* AlBa2O6Ru (Fm-3m): r2SCAN volume 12 Å³/atom
* F12Fe2Li3Mn (P21/c): r²SCAN+U volume 11 Å³/atom
* BaPtSb (P-6m2): r²SCAN+rVV10 volume 29 Å³/atom
* NaNi2P2 (I4/mmm): PBE volume 14 Å³/atom
* Sc2Ir5BeB2 (P4/mbm): r2SCAN volume 13 Å³/atom
* IrLi3O6Sc (C2): r2SCAN volume 10 Å³/atom
* CsF6HfNa (F-43m): HSE06 volume 19 Å³/atom
* Cl3CrRb (C2/c): PBE+U volume 29 Å³/atom
* DyIS (R-3m): PBE volume 35 Å³/atom
* Fe2MnO6Tc (R3): r²SCAN+U volume 11 Å³/atom
* S4Se2TiZr2 (P-3m1): r²SCAN+D4 volume 23 Å³/atom
* C8Hf9 (P-3m1): r2SCAN volume 13 Å³/atom